Simulation summary

According to HSE06, an O-vacancy defect with 2 added H near the interface of amorphous SiO₂ on amorphous InGaZnO₄, model 2 (within non-crystalline SiO₂, 5.7 Å from interface no. 2) (remark: one site in one model; the passivant doesn't stay bonded at the defect; binding against interstitial H probably comes from the glass's unlike sites, not an attraction; includes a wider rearrangement of the stack; an unsure charge correction; not checked against measurements) has an E_b (positive = bound) vs. 2 isolated interstitial H atoms 5.0 Å into a-SiO₂, E_F at midgap of a-InGaZnO₄ of 1.21 eV.